When ordered Sn0.5GeSi1.5C (Pm, monoclinic) is calculated with DFT (PBEsol), the volume is 16.9 Å³/atom.

When Ag2CdSiS2Te2 (Fmm2) is calculated with PET-OMAD-S+D3(BJ) (machine-learned potential), the volume is 24.9 Å³/atom.

We ran PET-OMat-S (machine-learned potential) on Au3Sn2Ge2 (C2/m) and found that its volume is 22.4 Å³/atom.

We ran r2SCAN+D3(BJ) on ordered InTe0.5Se0.5 (P2/m, monoclinic) and found that its volume is 33.0 Å³/atom.

We ran AM05 on Ba2SrS3 (P-3m1, trigonal) and found that its volume is 30.7 Å³/atom.

When Ta2NbSe12I (P-421c) is calculated with PET-OMat-S (machine-learned potential), the volume is 29.4 Å³/atom.

We ran DFT (PBEsol) on Ir2SnB2 (I4/mmm, tetragonal) and found that its volume is 12.8 Å³/atom.

We ran r2SCAN+D3(BJ) on ordered In0.6Al0.4P0.2As0.8 (Imm2, orthorhombic) and found that its volume is 25.2 Å³/atom.

When Sc6Pd2GaSn3 (I4mm, tetragonal) is calculated with r2SCAN+D3(BJ), the volume is 20.1 Å³/atom.

When InAlO3 (Pnma, orthorhombic) is calculated with hybrid DFT (HSE06), the volume is 9.7 Å³/atom.

When B3AlNAs2P (Amm2, orthorhombic) is calculated with MACE-MPA-0 (machine-learned potential), the volume is 12.9 Å³/atom.

We ran DFT (PBEsol) on Co3In2O8 (C2/m, monoclinic) and found that its volume is 10.4 Å³/atom.